DFT results

PbZrBr₆ (space group P312, no. 149)
functional: r²SCAN+D3(BJ)
mean atomic volume: 35.1 A^3/atom

ScLuTi₂O₆ (space group P3̄m1, no. 164), +0.8% biaxial strain in the (10-10) plane
functional: SevenNet-l3i5 (machine-learned potential)
mean atomic volume: 12.1 A^3/atom